CeLa3K3S8 (R-3m) | r2SCAN+rVV10 | electrons per atom (filled shells, K 3p) 6.0 | band centre from the valence band top (filled shells, K 3p) -12.29 eV | electrons per atom (filled shells, La 5d) 1.7 | electrons per atom (filled shells, La 4f) 0.2 | band centre from the valence band top (filled shells, La 4f) -0.50 eV | electrons per atom (filled shells, Ce 5d) 2.1
Al2Pd2Y (P4/nmm) | r²SCAN | interband ε2 (0.5 eV) 98 | interband ε2 (0.75 eV) 38 | interband ε2 (1 eV) 23 | interband ε2 (1.25 eV) 16 | interband ε2 (1.5 eV) 15 | interband ε2 (2 eV) 7.4
Pt2CaSr2 (P4/mbm) | r²SCAN | states at the Fermi level 0.20 per eV per atom
Ga2RhFe (P4/mmm) | r²SCAN | mean Bader basin volume (Fe) 12.5 Å³ | mean Bader basin volume (Rh) 16.1 Å³ | mean Bader basin volume (Ga) 12.1 Å³
CuAl2O4 (Cm) | r²SCAN | magnetic moment 0.14 μB per atom
IrNiTa (C2/m) | r²SCAN | unscreened plasma energy of free electrons 3.26 eV | least unscreened plasma energy over polarisations 3.03 eV | lowest plasmon 17.37 eV | sunlight absorbed by an opaque piece 43 % | daylight through a 10 nm film 19 % | width of hyperbolic range 0.00 eV
CeBN2 (P-1) | r²SCAN | magnetisation 0.24 T
MnNiBi2O6 (C2/c) | r2SCAN+U | mean Bader charge (Bi) 1.96 e | mean Bader charge (Ni) 1.36 e | mean Bader charge (Mn) 1.99 e | mean Bader charge (O) -1.21 e